Simulation summary

Formula; Space group; System; Method; Remark; Result
a (111) superlattice of perovskite SrTiO3 and SrSnO3; -; 1 and 1 cation planes in turn, stress-free, space group P21/c; HSE06 on r2SCAN+rVV10 geometries; not checked against measurements; calculated band gap E_g 4.82 eV
excess Rh atom in non-crystalline TaC; -; relaxed from the largest voids, site-averaged; r2SCAN; "not checked against measurements; a learned potential made the glass; the glass settled further at some sites"; heat of solution relative to bulk Rh -0.97 eV
nickel monoaluminide (NiAl); Pm-3m, No. 221; freestanding (110) thin film (t = 0.61 nm), 3 atomic planes, ordered array of 8.6 H adatoms per nm² on the upper surface, at 300 K, current flow in the [1-10] direction; PBEsol on rescaled r2SCAN geometries; not checked against measurements; "conductance per unit width in the ballistic limit (Fermi energy shifted by -0.2 eV) 5.41 G₀/nm; conductance per unit width in the ballistic limit (Fermi energy shifted by -0.1 eV) 5.87 G₀/nm; conductance per unit width in the ballistic limit (Fermi energy shifted by +0.1 eV) 6.54 G₀/nm; conductance per unit width in the ballistic limit (Fermi energy shifted by +0.2 eV) 6.20 G₀/nm"
amorphous InGaZnO4; -; "Zn atom (bonded to 4 O; 3.17 Å from the defect) at an O vacancy (charge +2; the missing O was bonded to 2 In and 2 Zn; nearest metals Zn at 2.0 Å, In at 2.2 Å, In at 2.5 Å, Zn at 2.6 Å and Ga at 3.1 Å)"; r2SCAN; "such values missed their lab check; a learned potential made the glass; includes a lasting rearrangement of the glass"; "C_Q(⁶⁷Zn) -32.2 MHz; asymmetry parameter η of the electric field gradient tensor 0.63"
SiMe3(OEt) adsorbed on amorphous Si2N2O with 1.7 NH2, 3.4 OH and 3.4 NH per nm²; -; coverage 0.85 per nm², intact; r2SCAN+rVV10; "one small patch, and a learned potential made the glass; the surface is metastable, as it has a lower form"; "E_def(surface) 0.06 eV; E_def(adsorbate) 0.06 eV; interaction term of the adsorption energy, with adsorbate and surface in their deformed geometries -0.94 eV; nonlocal correlation contribution to the adsorption energy (dispersion) -0.41 eV"
amorphous In-Ga-Zn oxide (In:Ga:Zn = 1:4:1); -; "Ga atom (bonded to 5 O; to 4 O without the defect; 3.73 Å from the defect) at an O vacancy holding one H (charge -1; as H on metal; the missing O was bonded to 3 Ga; nearest metals Ga at 1.5 Å, Ga at 1.6 Å, Ga at 2.1 Å, Ga at 2.7 Å and Ga at 3.4 Å)"; LAK on r2SCAN geometries; "such values missed their lab check; a learned potential made the glass; metals trap two of the electrons, and in HSE06 such forms are almost never as stable as charge +1"; ⁷¹Ga quadrupolar coupling constant C_Q -19.9 MHz
reaction CoCp(CO)2* → CoCp(CO)* + CO* on Co(0001); -; -; rev-vdW-DF2; this method missed its lab check; "forward barrier E_a,fwd, referenced to the adsorbed reactant 0.16 eV; transition-state level on the energy profile, with the gas-phase reactant as zero -2.42 eV"
removal of one bromine atom from an isolated SiBr2 molecule to leave SiBr; -; -; CCSD(T)//ωB97X-D3(BJ); not checked against measurements; bond dissociation energy at 0 K 3.62 eV
hydroxylated monoclinic ZrO2 (-111) facet with 4.5 μ-OH groups per nm²; -; "O atom (bonded to C; one of 5 alike) of intact adsorbed Mo(CO)6, surface concentration Γ = 0.75 nm⁻²"; PBEsol ΔSCF on r2SCAN+rVV10 geometries; not checked against measurements; core-level O 1s binding-energy shift (relative to O bonded to C in gaseous hexacarbonylmolybdenum) -0.63 eV
bare Pnma-NiSi(010) (shortest cell edge along b); -; "surface Si atom (bonded to 4 Ni and Si, and to F of the adsorbate; 0.1 Å above the adsorbate-free surface's top heavy atom; one of 2 alike) beside reacted octafluorocyclobutane (split into C4F6 (with no bond to the surface) and 2 × F (on Si)), surface concentration Γ = 0.89 nm⁻²"; RPBE ΔSCF on r2SCAN+rVV10 geometries; "its lab check passed, but had no case like this; the thin slab distorts; the surface is metastable, as it has a lower form; other products may be lower"; "Si 2p3/2 binding energy (referenced to the Fermi level, calibrated to one measured line) 100.08 eV; Si 2p3/2 BE shift from the substrate signal 0.41 eV"
bare W(110); -; "MoO2Cl2 adsorbed on a full inhibitor layer of aniline (bound by aniline → C6H6N* + ½ H2; 2.0 per nm²), 1.48 nm² cell"; optB88-vdW//r2SCAN+rVV10; not checked against measurements; adsorption energy for molecular (undissociated) adsorption, negative if favourable -4.06 eV
a-Ga-Zn-O (Ga:Zn = 1:5) containing an O_i defect; -; where at net charge 0 the defect is a peroxide dumbbell, its two O ends bound to Zn at 1.99/2.02 Å and 2.05/2.12 Å respectively; r2SCAN; "a learned potential made the glass; not checked against measurements, and a related check on crystals missed; a single hole may be bound too weakly; one site in one model"; effective correlation energy U 0.45 eV